First-principles data

* InScGe2O7 (C2), at the lattice parameters of YScGe2O7: DFT (PBEsol) mh* (harmonic average over directions) 1.370 m0, modulus of rigidity (Hill average) 51.22 GPa, isotropic Young's modulus in the Voigt–Reuss–Hill (VRH) scheme 135.5 GPa, isotropic Poisson ratio (VRH) 0.323, longitudinal sound velocity vl (polycrystalline) 6.369 km s⁻¹
* InGaP2 (P3m1), -0.75% biaxial strain in the (0001) plane: GLLB-SC mh* (harmonic average over directions) 0.262 m0
* Cs2SnCl4I2 (I4/mmm): OFR2 mh* (harmonic average over directions) 1.109 m0, median optical transition energy 7.558 eV
* Rh4Sb4SeS3 (R3), ε_biax = +3% in the (0001) plane, all other strains zero: DFT (PBEsol) mh* (harmonic average over directions) 0.390 m0, strain-induced change in total energy 30.55 meV per atom, ⟨σ∥⟩ (tension positive) 8.369 GPa
* high-pressure clinoenstatite (MgSiO3) (C2/c): r²SCAN+rVV10 (remark: doubtful) mh* (harmonic average over directions) 2.609 m0
* Li3SbSSe3 (R3m): DFT (PBEsol) (remark: doubtful) mh* (harmonic average over directions) 1.603 m0
* Ta2Co2AlSb (I-42d): DFT (r2SCAN) mh* (harmonic average over directions) 0.666 m0
* Ag2AlBSe4 (I-4): DFT (r2SCAN) mh* (harmonic average over directions) 0.771 m0
* SbH4Br (P4/nmm): r²SCAN+D3(BJ) mh* (harmonic average over directions) 1.003 m0
* YAB (YAl3B4O12) (R32), at 8 GPa: HLE17 (remark: doubtful) mh* (harmonic average over directions) 8.944 m0
* AgTaO3 (Pm-3m): DFT (PBEsol) mh* (harmonic average over directions) 1.604 m0, modulus of rigidity (Hill average) 91.71 GPa, isotropic Young's modulus in the Voigt–Reuss–Hill (VRH) scheme 241.9 GPa, elastic stiffness constant C11 457.4 GPa, elastic stiffness constant C12 105.2 GPa
* ScHOSe (P21/m): WC mh* (harmonic average over directions) 0.642 m0
* YAl2CNO (R-3m): DFT (r2SCAN) mh* (harmonic average over directions) 0.454 m0
* C20H8Br2Mn2O8S2 (P-1): rVV10 (remark: doubtful) mh* (harmonic average over directions) 4.416 m0
* NaAu3HfTe4 (P-43m), under biaxial strain of +2.4% in the (001) plane: DFT (PBEsol) mh* (harmonic average over directions) 0.308 m0, strain-induced change in total energy 5.221 meV per atom, ⟨σ∥⟩ (tension positive) 1.171 GPa
* CsCoS2 (R3m), on the lattice of CsIrS2: r²SCAN+rVV10 mh* (harmonic average over directions) 2.376 m0